Simulation summary

| Crystal | Case | Method | Remark | Average interatomic distance in the bonds that stretch [Å] |
|---|---|---|---|---|
| amorphous SiO2 surface with 4.1 OH groups per nm² | band of the antisymmetric Si-O stretch of O bonded to C and Si (mixed with the O-C stretch of CH3 bonded to O; one mode per cell) at the reacting site after the step O-H* + Si(nPr)(OMe)3 → O-Si(OMe)3* + C3H8, 1.5 nm² cell | rev-vdW-DF2 | one small patch, and a learned potential made the glass; the product may have lower forms | 1.628 |